First-principles data

| Compound | Space group | Case | Method | Remark | Result |
|---|---|---|---|---|---|
| α-Al2O3 | R-3c | carbon atom occupying an aluminum lattice site complexed with a lanthanum atom occupying an aluminum lattice site, charge +2, spin 1/2, about C1 symmetry, nucleus: O with 3 Al at 1.79 to 1.98 Å, 2.08 Å from the atom with the most spin | r2SCAN on HSE06 geometries | in a test radical the isotropic part was over 25% off the all-electron value | ¹⁷O A_iso -97.3 MHz; A_dip(¹⁷O) (A∥ = A_iso + 2A_dip) -56.8 MHz |
| zinc-blende ZnS(110) surface with one H2S for every top-layer Zn, a third of them dissociated into SH and H | - | O atom (bonded to Mo; accepting an H bond from S; one of 2 alike) of intact adsorbed MoO2Cl2, adsorbate coverage of 0.82 per nm² | r2SCAN+rVV10 | the surface is metastable, as it has a lower form | internuclear distance of the oxygen-molybdenum bond 1.71 angstrom; acceptor···H separation in the H bond accepted from S–H 1.87 angstrom; perpendicular height above the outermost heavy atom of the adsorbate-free substrate 1.0 angstrom |
| O vacancy–H complex in the interface region of Al2O3 on 4H-SiC(0001) | - | 0.8 Å into the amorphous Al2O3 from interface 1, the Si face (0001) of 4H-SiC against Al2O3 | hybrid DFT (HSE06) | one site in one model; a lower structure may be missing; the passivant doesn't stay bonded at the defect; not checked against measurements | binding energy (positive if bound) relative to interstitial H 4.6 Å into the amorphous Al2O3 (Fermi level at the VBM of 4H-SiC) 0.65 eV |
| monoclinic-phase HfO2(-111) without adsorbates | - | recoil ejection of O from the surface, 1.31 nm² cell at 0 K, topmost O with 2 O-Hf bonds to the surface, kick at 50° from the outward normal and a random open azimuth | DFT (r2SCAN) | on a coarse k-mesh that may miss the band edges | calculated VBM–CBM gap of the slab before the recoil kick 4.60 eV |